First-principles data

wurtzite HgS
functional: r²SCAN+D3(BJ)
E_form: -0.23 eV atom⁻¹
observed: HgS (P3121): formation enthalpy -58.2 kJ/mol (298 K, red form)

Sn2In2Te5 (P-3m1)
functional: LDA
remark: doubtful: it includes the strain energy of another functional's geometry
E_form: -0.23 eV atom⁻¹

CdAlH5 (Immm)
functional: RPA@r²SCAN
E_form: 0.14 eV atom⁻¹

Mg4Au3Sn (R-3m)
functional: GGA-PBEsol
E_form: -0.47 eV atom⁻¹

Hf3Cu (P4/mmm)
functional: SevenNet-0 (machine-learned potential)
E_form: -0.12 eV atom⁻¹

AgNi2Sn4 (R-3m)
functional: LDA
E_form: -0.13 eV atom⁻¹

Sc3Ga2Al2N7 (R3m)
functional: r²SCAN
E_form: -1.34 eV atom⁻¹

TiIr (Pm-3m)
functional: RPA@PBEsol
remark: doubtful: it includes the strain energy of another functional's geometry
E_form: -0.78 eV atom⁻¹

TaCr2AlC2 (P63/mmc)
functional: PET-OMat-S (machine-learned potential)
E_form: -0.30 eV atom⁻¹

MnCo3 (P63/mmc)
functional: SevenNet-0 (machine-learned potential)
remark: doubtful: it relaxed to a cell whose proportions differ from the given one's by over 8%
E_form: -0.01 eV atom⁻¹

Mg3RuPd2Sn3 (P-62m)
functional: r²SCAN
E_form: -0.43 eV atom⁻¹

Nb2Ge (I4/mmm)
functional: r²SCAN
E_form: -0.31 eV atom⁻¹

Cs2Ag3I2Br3 (C2/m)
functional: GGA-PBEsol
remark: doubtful: it relaxed to a cell whose proportions differ from the given one's by over 8%
E_form: -0.97 eV atom⁻¹

WNb2Ge2Si4 (C2/m)
functional: r²SCAN
E_form: -0.29 eV atom⁻¹

Co7Ni5 (Pmm2)
functional: SevenNet-l3i5 (machine-learned potential)
E_form: -0.04 eV atom⁻¹

BiVH6 (R-3)
functional: r²SCAN
E_form: 0.44 eV atom⁻¹

BaPbScNbO6 (R3)
functional: SevenNet-0 (machine-learned potential)
E_form: -2.71 eV atom⁻¹

TaMo6 (R-3m)
functional: PET-MAD-S 1.6 (machine-learned potential)
E_form: -0.07 eV atom⁻¹

Ru7Ga3 (C2/m)
functional: MACE-MPA-0 (machine-learned potential)
E_form: 0.01 eV atom⁻¹

Ti3Ag3Co2 (R-3m)
functional: GGA-PBEsol
E_form: 0.17 eV atom⁻¹

NiPt6In (P4/mmm)
functional: GGA-PBEsol
E_form: -0.19 eV atom⁻¹

ZnSiSbAs (I212121)
functional: vdW-DF3-opt2
E_form: -0.03 eV atom⁻¹

SnAsS3 (C2/m)
functional: vdW-DF-cx
E_form: -0.30 eV atom⁻¹

Y4HfPt5 (P4/mmm)
functional: GGA-PBEsol
E_form: -1.13 eV atom⁻¹

KSbF6 (R-3)
functional: r²SCAN
E_form: -2.80 eV atom⁻¹

NbZrW2C4 (Imma), Imma configuration, 62% heteroatomic pairs
functional: HSE
remark: doubtful: it includes the strain energy of another functional's geometry
E_form: -0.29 eV atom⁻¹

ordered Pb2HgSe0.5Te2.5 (Cm)
functional: r²SCAN
E_form: -0.32 eV atom⁻¹

ZrIr2Pt (P4/mmm)
functional: OFR2
E_form: -0.86 eV atom⁻¹

Ru3RhPt2 (P3m1)
functional: HSE
E_form: 0.00 eV atom⁻¹

Ti2Ta2AgCu5 (P4mm)
functional: BLYP
remark: doubtful: it includes the strain energy of another functional's geometry
E_form: 0.05 eV atom⁻¹

LuGaO3 (C2/m)
functional: WC
remark: doubtful: it includes the strain energy of another functional's geometry
E_form: -2.65 eV atom⁻¹

C14H4Br6N4 (P-1)
functional: r²SCAN+D3(BJ)
E_form: 0.03 eV atom⁻¹